Calculated properties

We ran PBE+D3(BJ) on a freestanding sheet of Sb₃Ga₃Se₆Te₂S (remark: doubtful: it includes the strain energy of another functional's geometry) and found that its alloy formation energy referenced to the corresponding SbGaSe₂Te and SbGaSe₂S sheets is -3.738 meV atom⁻¹.